Simulation summary

With LDA, we obtain for rhombohedral ZnAl2HfO6 (R3, no. 146) a calculated band gap of 4.18 eV.
With GGA-PBEsol, we obtain for MgCu4Sn-type MgLaNi4 a formation energy from the elements of -0.30 eV per atom.
Calculations on MoMn2Pt (C2/m) with r²SCAN (remark: doubtful) yield a DOS near EF (about ±0.4 eV) of 0.662 states/eV per atom, a near-EF spin polarization of -36.35 % and a maximum site-projected spin moment of 2.843 μB.
With GGA-PBEsol, we obtain for chalcopyrite cadmium tin diarsenide ([110] axis strained uniaxially by +1%) an E_strained − E_unstrained of 0.570 meV per atom and an applied uniaxial stress (σ > 0 for tension) of 0.651 GPa.